Simulation summary

r²SCAN run on tetragonal Ti2NbVW2Zn [I4mm] finished: formation energy = -0.1 eV/atom
r2SCAN+U run on triclinic titanium oxide (Ti5O9) [P1] finished: formation energy = -3.3 eV/atom [measured: Ti5O9 (P-1): formation enthalpy -4319.5 kJ/mol, or -3.1978 eV/atom (298 K)]
HSE06+D3 run on SbICl2 [P21/c] finished: formation energy = -0.8 eV/atom
r²SCAN run on cubic iridium silicide (Ir8Si5) [Pm-3m] finished: formation energy = -0.6 eV/atom
r2SCAN+U run on orthorhombic lithium copper oxide (LiCuO2) [Pmmm] finished: formation energy = -1.2 eV/atom
HSEsol run on rhombohedral MgSi4C4 [R-3m] finished: formation energy = -0.2 eV/atom
optB86b-vdW run on orthorhombic Rb2Nb3W3O14F4 [Pmm2] finished: formation energy = -2.6 eV/atom
r2SCAN+rVV10 run on orthorhombic palladium telluride (PdTe4) [Pmna] finished: formation energy = -0.1 eV/atom
r²SCAN run on tetragonal cesium chromium hydride (Cs2CrH5) [P4/mmm] finished: formation energy = -0.2 eV/atom
HSEsol run on monoclinic MgCd5Si6P12 [Pc] finished: formation energy = -0.3 eV/atom
r2SCAN+rVV10 run on cubic lead mercury titanium oxide (PbHg3Ti4O12) [Im-3] finished: formation energy = -2.3 eV/atom
r²SCAN run on ScZr2C3 [C2/m] finished: formation energy = -0.7 eV/atom
r²SCAN run on hexagonal intermetallic YScTi [P63/mmc] finished: formation energy = 0.2 eV/atom
r2SCAN+rVV10 run on monoclinic P2S3 [P2/c] finished: formation energy = -0.2 eV/atom [measured: P2S3 (phase not stated): formation enthalpy -80 kJ/mol]
HSE06 run on orthorhombic magnesium beryllium oxide (MgBe2O3) [Imm2] finished: formation energy = -2.7 eV/atom
r²SCAN run on Mn2Al2HfON4 [R-3m] finished: formation energy = -1.4 eV/atom
r²SCAN run on tetragonal Mg12GaP3N4 [P4/mmm] finished: formation energy = -0.7 eV/atom
r²SCAN run on cubic gold silicide (Au2Si) [Fm-3m] finished: formation energy = 0.0 eV/atom
rev-vdW-DF2 run on PtInSe3 [P-3m1] finished: formation energy = -0.4 eV/atom
r²SCAN run on orthorhombic technetium iridium silicide (TcIrSi3) [Pbcn] finished: formation energy = -0.6 eV/atom
GGA-PBEsol run on cubic intermetallic ScMgRuAu [F-43m] finished: formation energy = -0.5 eV/atom
r²SCAN run on ZrNb3Zn [P4mm] finished: formation energy = -0.1 eV/atom
r2SCAN+rVV10 run on orthorhombic cadmium phosphide (CdP2) [Cmc21] finished: formation energy = -0.1 eV/atom
HSE06 run on ZnGaSnAs3 [C2221] finished: formation energy = -0.3 eV/atom
r²SCAN run on tetragonal nickel beryllium silicide (Ni4Be2Si) [I4/mmm] finished: formation energy = -0.4 eV/atom
r²SCAN run on monoclinic Cs2Hg2CdSe3S [C2/m] finished: formation energy = -0.9 eV/atom
r²SCAN run on ErHf3Ru4 [Im-3m] finished: formation energy = -0.8 eV/atom
r²SCAN run on Sr3Ti3O8 [Cmmm] finished: formation energy = -3.3 eV/atom
HSE06 run on ZnTaNbO6 [P42nm] finished: formation energy = -2.6 eV/atom
vdW-DF3-opt2 run on orthorhombic cesium strontium indium sulfide (CsSrInS3) [Cmcm] finished: formation energy = -1.4 eV/atom
r2SCAN+rVV10 run on triclinic potassium vanadium oxide (K3V5O14) [P-1] finished: formation energy = -2.5 eV/atom
r²SCAN run on NaPd3Tl4Pb [P6/mmm] finished: formation energy = -0.2 eV/atom